Calculated properties

| Crystal | System | Theory | Remark | Se 3d5/2 BE shift from Se with 2 bonded H neighbors in H₂Se vapor (WF of the adsorbate-free surface added) [eV] |
|---|---|---|---|---|
| bare cubic TaN(100), distorted | Se atom (in HSe; bonded to H, and to 2 Ta of the surface) of reacted H2Se (split into HSe (on Ta) and H (on N)), coverage 0.65 per nm² | RPBE ΔSCF on r2SCAN+rVV10 geometries | not checked against measurements; the thin slab distorts; the surface is metastable, as it has a lower form; the slab is probably too thin, so it may be 0.4 eV off; other products may be lower | -4.42 |